## freestanding (010)-oriented ZrO<sub>2</sub> thin film 6 cation layers thick, cut from the ferroelectric orthorhombic Pca2_1 phase, polar axis along c, 1 HCl adsorbed on each surface per 27 Å² cell
r²SCAN+rVV10 results
remark: not checked against measurements
surface stress σ<sub>s</sub> parallel to the 5.08 Å side of the cell (+ tensile, − compressive): -1.71 N/m
surface stress perpendicular to the 5.08 Å cell edge (tensile positive): -0.29 N/m
magnitude of the surface stress f<sub>xy</sub> (x along the 5.08 Å cell edge): 0.00 N/m